{"compound": "tetragonal Ca4Ga2GeIr4Si", "space_group": "I4mm, tetragonal", "method": "r2SCAN", "mass density [g/cm³]": 7.894, "mean nearest-neighbour (NN) spacing [angstrom]": 2.644, "lattice parameter along the a axis [angstrom]": 5.970, "c-axis lattice parameter [angstrom]": 13.80, "average distance from Si to its 4 nearest neighbors [angstrom]": 2.391, "average distance from Ge to its 4 nearest neighbors [angstrom]": 2.497}
{"compound": "Pd2Cu9Au3", "space_group": "I4/mmm", "method": "r2SCAN", "mass density [g/cm³]": 11.20, "mean nearest-neighbour (NN) spacing [angstrom]": 2.585, "lattice parameter along the a axis [angstrom]": 5.309, "c-axis lattice parameter [angstrom]": 14.47, "average distance from Au to its 8 nearest neighbors [angstrom]": 2.613, "average distance from Cu to its 8 nearest neighbors [angstrom]": 2.600}
{"compound": "cubic Nb6STe", "space_group": "Pm-3, cubic", "method": "r2SCAN", "mass density [g/cm³]": 8.619, "mean nearest-neighbour (NN) spacing [angstrom]": 2.639, "lattice parameter along the a axis [angstrom]": 5.170, "average distance from Te to its 12 nearest neighbors [angstrom]": 2.897, "average distance from S to its 12 nearest neighbors [angstrom]": 2.883}
{"compound": "TaNb2Se3", "space_group": "R32", "method": "r2SCAN", "mass density [g/cm³]": 9.415, "mean nearest-neighbour (NN) spacing [angstrom]": 2.635, "lattice parameter along the a axis [angstrom]": 5.943, "c-axis lattice parameter [angstrom]": 10.44, "average distance from Nb to its 6 nearest neighbors [angstrom]": 2.638, "average distance from Ta to its 6 nearest neighbors [angstrom]": 2.635}
{"compound": "monoclinic BaO4Sb2", "space_group": "C2/m, monoclinic", "method": "rev-vdW-DF2", "mass density [g/cm³]": 5.127, "mean nearest-neighbour (NN) spacing [angstrom]": 2.078, "lattice parameter along the a axis [angstrom]": 19.90, "cell parameter along the b axis [angstrom]": 4.275, "c-axis lattice parameter [angstrom]": 6.895, "cell angle beta (conventional cell) [°]": 100.8}
{"compound": "orthorhombic MoNb2W5", "space_group": "Cmcm, orthorhombic", "method": "r2SCAN", "mass density [g/cm³]": 15.26, "mean nearest-neighbour (NN) spacing [angstrom]": 2.758, "lattice parameter along the a axis [angstrom]": 6.400, "cell parameter along the b axis [angstrom]": 12.79, "c-axis lattice parameter [angstrom]": 6.385, "average distance from Mo to its 8 nearest neighbors [angstrom]": 2.758}
{"compound": "monoclinic Ba2Cd4GeLi4Si3", "space_group": "Cm, monoclinic", "method": "PBEsol", "mass density [g/cm³]": 4.990, "mean nearest-neighbour (NN) spacing [angstrom]": 2.766, "lattice parameter along the a axis [angstrom]": 17.46, "cell parameter along the b axis [angstrom]": 4.492, "c-axis lattice parameter [angstrom]": 7.802, "cell angle beta (conventional cell) [°]": 98.71}
{"compound": "orthorhombic AgCrSe4Sn", "space_group": "Imma, orthorhombic", "method": "r2SCAN", "mass density [g/cm³]": 5.908, "mean nearest-neighbour (NN) spacing [angstrom]": 2.590, "lattice parameter along the a axis [angstrom]": 7.692, "cell parameter along the b axis [angstrom]": 7.921, "c-axis lattice parameter [angstrom]": 10.97, "average distance from Ag to its 4 nearest neighbors [angstrom]": 2.600, "experimental value": "AgCrSe4Sn (spinel, Fd-3m): density = 5.978 g/cm³ (X-ray density)"}
{"compound": "triclinic CdHgMg2Se2Te2", "space_group": "P1, triclinic", "method": "r2SCAN", "mass density [g/cm³]": 5.201, "mean nearest-neighbour (NN) spacing [angstrom]": 2.658, "lattice parameter along the a axis [angstrom]": 6.266, "cell parameter along the b axis [angstrom]": 6.272, "c-axis lattice parameter [angstrom]": 7.687, "average distance from Te to its 4 nearest neighbors [angstrom]": 2.807}
{"compound": "BaSrCa4P4", "space_group": "C2/m", "method": "r2SCAN", "mass density [g/cm³]": 2.828, "mean nearest-neighbour (NN) spacing [angstrom]": 2.945, "lattice parameter along the a axis [angstrom]": 17.41, "cell parameter along the b axis [angstrom]": 4.742, "c-axis lattice parameter [angstrom]": 8.208, "cell angle beta (conventional cell) [°]": 118.1}
{"compound": "monoclinic Li3Na2O5Sb", "space_group": "Cm, monoclinic", "method": "HSE06", "mass density [g/cm³]": 3.621, "mean nearest-neighbour (NN) spacing [angstrom]": 2.022, "lattice parameter along the a axis [angstrom]": 10.15, "cell parameter along the b axis [angstrom]": 4.108, "c-axis lattice parameter [angstrom]": 6.234, "cell angle beta (conventional cell) [°]": 108.7}
{"compound": "Li2IrBr5Cl", "space_group": "P1", "method": "r²SCAN+D3(BJ)", "mass density [g/cm³]": 5.051, "mean nearest-neighbour (NN) spacing [angstrom]": 2.451, "lattice parameter along the a axis [angstrom]": 6.423, "cell parameter along the b axis [angstrom]": 6.425, "c-axis lattice parameter [angstrom]": 6.930, "average distance from Cl to its 3 nearest neighbors [angstrom]": 2.433}
{"compound": "tetragonal CsIn6K3", "space_group": "I4mm, tetragonal", "method": "PBEsol", "mass density [g/cm³]": 4.321, "mean nearest-neighbour (NN) spacing [angstrom]": 3.163, "lattice parameter along the a axis [angstrom]": 6.800, "c-axis lattice parameter [angstrom]": 15.61, "average distance from Cs to its 12 nearest neighbors [angstrom]": 3.974, "average distance from K to its 12 nearest neighbors [angstrom]": 3.969}
{"compound": "Rb4PtAsP", "space_group": "C2/m", "method": "r2SCAN", "mass density [g/cm³]": 3.905, "mean nearest-neighbour (NN) spacing [angstrom]": 2.971, "lattice parameter along the a axis [angstrom]": 18.78, "cell parameter along the b axis [angstrom]": 5.846, "c-axis lattice parameter [angstrom]": 10.13, "cell angle beta (conventional cell) [°]": 100.4}
{"compound": "orthorhombic Br2Cl2Cs2I2Sn", "space_group": "Fmmm, orthorhombic", "method": "HSE06", "mass density [g/cm³]": 3.995, "mean nearest-neighbour (NN) spacing [angstrom]": 2.916, "lattice parameter along the a axis [angstrom]": 10.98, "cell parameter along the b axis [angstrom]": 11.37, "c-axis lattice parameter [angstrom]": 11.58, "mean Br NN distance [angstrom]": 2.632}
{"compound": "BaCa3O4", "space_group": "Pm-3m", "method": "HSE06", "mass density [g/cm³]": 4.160, "mean nearest-neighbour (NN) spacing [angstrom]": 2.522, "lattice parameter along the a axis [angstrom]": 5.044, "average distance from Ba to its 6 nearest neighbors [angstrom]": 2.522, "average distance from Ca to its 6 nearest neighbors [angstrom]": 2.522}